- MgGa2 in I4/mmm, (110)-oriented surface, 4.3 Å thick layer: PBEsol+D3(BJ) work function Φ 4.14 eV
- Hf2TaNi in P4/mmm: GGA-PBEsol calculated VBM–CBM gap 0.00 eV
- chromium nitride (CrN) in I4/mmm, Co_Cr, 1/16 substitution: HISS density of states within about 0.4 eV of the Fermi energy 0.000 states/eV per atom, net spin magnetization integrated over the cell 3 Bohr magnetons, maximum local spin moment 2.592 Bohr magnetons
- Sr2MgIn3Al4 in P-4m2, Cd_Al (site 1 of 3), 1/16 substitution: HSEsol density of states within about 0.4 eV of the Fermi energy 0.221 states/eV per atom
- ordered Mg0.125Zn0.875S0.875Te0.125 in P1, neutral Mg_Zn (site 2 of 7), 32-atom supercell, elemental reference states: HSE defect formation energy -1.06 eV
- Mg6IrPd2 in P-3m1, neutral v_Mg (next to 3 Ir, 7 Mg and 4 Pd), periodic cell with 36 atoms: MS0 density of states within about 0.4 eV of the Fermi energy 0.347 states/eV per atom
- Nb2FeGa3 in P63/mmc: GGA-PBEsol vt (polycrystal) 3.356 km s⁻¹, Debye temperature from elastic wave velocities 457.8 K
- Ruddlesden–Popper Sr3Ti2O7 in I4/mmm, H_O (site 2 of 3), 1/14 substitution: GGA-PBEsol (remark: doubtful: the cell isn't fully relaxed) substitution energy E_sub 4.46 eV
- Mg2ZrFeRh4 in P4/mmm: r²SCAN+rVV10 density of states within about 0.4 eV of the Fermi energy 0.266 states/eV per atom, spin polarization near the Fermi level 2.93 %, maximum local spin moment 3.497 Bohr magnetons
- HfCo6Zn5, slab model of the (010) surface, approx. thickness: 12 Å, orientation: {110} (parent cubic basis), substitution: In for outermost Zn: HISS (remark: doubtful) magnetic moment 0.82 Bohr magnetons per atom
- ScHfIrCo in F-43m: GGA-PBEsol (remark: doubtful: the run may have ended in a false, metastable or unconverged electronic or spin state) maximum local spin moment 0.000 Bohr magnetons
- Zn2WO4 in C2/c, (001)-oriented surface, 10.8 Å thick layer: HSE (remark: doubtful: this method may have relaxed the cell to another structure than the given one) calculated minimum vertical band gap 2.630 eV